DFT results

According to PBEsol, ZnCO3 [R-3c] (on the lattice of CdCO3) has a calculated bandgap energy of 2.41 eV.

According to PBE, Be2Ge [Fm-3m] has a calculated bandgap energy of 0.00 eV.